1. scheelite-type calcium molybdate, Se atom occupying an O lattice site, sublattice concentration 1/16: DFT (r2SCAN) substitution energy 4.56 eV
2. ScAu3O6 (P-1), Pt substituting for Au (site 1 of 3), 1 in 9: DFT-PBEsol substitution energy -0.44 eV
3. Zr2PtGa2 (P4/mbm), vanadium atom occupying a Zr lattice site, sublattice concentration 1/12: DFT-PBEsol substitution energy 1.66 eV
4. Sr4RuMnO8 (Cmmm), N substituting for O (next to 1 Mn), 1 in 16: DFT-PBEsol (remark: not the ground state) substitution energy 4.21 eV